Simulation summary

Compound; Space group; Case; Theory; Remark; Result
cobalt orthotitanate (Co2TiO4); No. 74; substitutional zirconium impurity at the titanium site (Zr_Ti), substituted fraction x = 1/4; BLYP; not the ground state; "net spin moment of the cell 24 μB; largest spin moment on one atom 2.546 μB"
CoErGa5; No. 123; neutral vacant cobalt site (Va_Co), 28 atoms/cell; r2SCAN; -; "spin polarisation near the Fermi level -52.89 %; net spin moment of the cell 11.5 μB; largest spin moment on one atom 2.835 μB"
wolframite-type magnesium molybdate; -; substitutional palladium impurity at the magnesium site (Pd_Mg), substituted fraction x = 1/4; HSE06; -; "lattice constant a 4.720 Å; lattice constant b 5.753 Å; lattice constant c 4.898 Å; mean distance from the doped site to its 6 nearest neighbours 2.175 Å; change in volume per atom 2.120 %"
MgZr3(10-10); No. 166; slab thickness = 9.1 Å; PBEsol; -; surface energy 1.54 J/m2